Calculated properties

r²SCAN+rVV10 gives BiSe<sub>2</sub>(100) on InP(110) a work of separation (WoS) of 0.91 J m-2 and a potential step due to the interface dipole of 0.47 eV.

r²SCAN+rVV10 predicts that R-3m CuAlO2(11-20) on P41212 SiO2(101) has a work of separation (WoS) of 1.83 J m-2 and a potential step due to the interface dipole of -0.59 eV.

r²SCAN+rVV10 predicts that CrN(100) on AlInAs<sub>2</sub>(001) [zincblende (100)] has a work of separation (WoS) of 1.53 J m-2, a shortest nearest-neighbor distance across the interface of 1.87 Å and a potential step due to the interface dipole of -0.78 eV.

r²SCAN+rVV10 predicts that NbP(001) on Cs<sub>2</sub>PtC<sub>2</sub>(11-20) (remark: this method failed a lab check: work of separation) has a work of separation (WoS) of 0.68 J m-2.

r²SCAN+rVV10 predicts that TiO<sub>2</sub>(100) [P4<sub>2</sub>/mnm] on trigonal GeO<sub>2</sub>(10-11) has a work of separation (WoS) of 0.98 J m-2 and a potential step due to the interface dipole of 0.12 eV.

r²SCAN+rVV10 gives Re(0001) bonded to SiO<sub>2</sub>(111) (α-cristobalite type) (remark: this method failed a lab check: a work of adhesion's change between two substrates) an interfacial cleavage energy of 0.28 J m-2, a W<sub>adh</sub> (upper limit 2 × metal surface energy) of 0.28 J m-2 and an equilibrium contact angle of 156 degrees.

r²SCAN+rVV10 gives P-62m TaN(10-10) on P42/mnm SnO2(100) (remark: this method failed a lab check: work of separation) a work of separation (WoS) of 3.42 J m-2.

r²SCAN+rVV10 gives MgGeAs<sub>2</sub>(101) on AgGaSe<sub>2</sub>(101), coincidence cell 2 an interfacial separation energy per unit area of 0.78 J m-2 and an interface dipole barrier of -0.63 eV.